Calculations on LaNi2RhGa4 intermetallic in R-3m, rhombohedral with r2SCAN yield a nearest neighbours (Ni–Ga) of 2.45 Å, a nearest neighbours (Rh–Ga) of 2.56 Å and a nearest neighbours (La–Ga) of 3.11 Å.
With r2SCAN, we obtain for GaTi5S8 (gallium titanium sulfide) in Cm, monoclinic a nearest neighbours (Ti–S) of 2.38 Å and a nearest neighbours (Ga–S) of 2.82 Å.
With r2SCAN, we obtain for La2Rh3IrGe4 (lanthanum rhodium iridium germanide) in P-4m2, tetragonal a nearest neighbours (Rh–Ge) of 2.49 Å, a nearest neighbours (Ir–Ge) of 2.51 Å and a nearest neighbours (La–Rh) of 3.26 Å.
With r2SCAN, we obtain for Sc5Co4Pd intermetallic in P4/mmm, tetragonal a nearest neighbours (Sc–Co) of 2.69 Å and a nearest neighbours (Sc–Pd) of 2.83 Å.
Calculations on Cu2SnP2 (copper tin phosphide) in P-3m1, trigonal with r2SCAN yield a nearest neighbours (Cu–P) of 2.30 Å and a nearest neighbours (Sn–P) of 2.78 Å.
Calculations on I2Si2Sr5 in Cmce, orthorhombic with r2SCAN+rVV10 yield a nearest neighbours (Sr–Si) of 3.06 Å and a nearest neighbours (Sr–I) of 3.45 Å.
With r2SCAN, we obtain for Ca3Co2Ga9 intermetallic in Immm, orthorhombic a nearest neighbours (Co–Ga) of 2.53 Å, a nearest neighbours (Ga–Ga) of 2.53 Å, a nearest neighbours (Ca–Co) of 3.03 Å and a nearest neighbours (Ca–Ga) of 3.06 Å.
Calculations on Ca(N3)2·2H2O in P21/c, monoclinic with r2SCAN+rVV10 yield a nearest neighbours (O–H) of 0.99 Å, a nearest neighbours (N–N) of 1.15 Å and a nearest neighbours (Ca–O) of 2.46 Å.
With r2SCAN, we obtain for Au3ZnAl intermetallic in Cmcm, orthorhombic a nearest neighbours (Au–Al) of 2.67 Å and a nearest neighbours (Au–Zn) of 2.67 Å.
With r2SCAN, we obtain for Y4CuGa12 in Im-3m a nearest neighbours (Cu–Ga) of 2.54 Å, a nearest neighbours (Ga–Ga) of 2.76 Å and a nearest neighbours (Y–Ga) of 3.03 Å.
With r2SCAN, we obtain for PdAu4Sn intermetallic in C2/m, monoclinic a nearest neighbours (Au–Au) of 2.78 Å and a nearest neighbours (Pd–Sn) of 2.82 Å.
Calculations on HfNi2Cu intermetallic in Pmmn, orthorhombic with r2SCAN yield a nearest neighbours (Ni–Cu) of 2.49 Å and a nearest neighbours (Hf–Ni) of 2.62 Å.
With r2SCAN, we obtain for TlPuO3 (thallium plutonium oxide) in Fd-3m, cubic a nearest neighbours (Pu–O) of 2.14 Å and a nearest neighbours (Tl–O) of 2.84 Å.
Calculations on InNb2F11 (indium niobium fluoride) in Ibam, orthorhombic with r2SCAN yield a nearest neighbours (Nb–F) of 1.88 Å and a nearest neighbours (In–F) of 2.71 Å.
Calculations on CsKMoBr6 (cesium potassium molybdenum bromide) in P312, trigonal with r2SCAN+U+rVV10 yield a nearest neighbours (Mo–Br) of 2.56 Å, a nearest neighbours (K–Br) of 3.25 Å and a nearest neighbours (Cs–Br) of 3.53 Å.
With r2SCAN, we obtain for Ba2HIO6 in Cm, monoclinic a nearest neighbours (H–O) of 0.97 Å, a nearest neighbours (I–O) of 1.83 Å and a nearest neighbours (Ba–O) of 2.75 Å.